DFT results

Formula  Symmetry  Theory  Volume [Å³ per atom]
tetragonal LaCuAlSi$_{2}$  I$\bar{4}$m2  r2SCAN  18
monoclinic Y$_{2}$Fe$_{2}$B$_{2}$C  C2/m  r2SCAN  13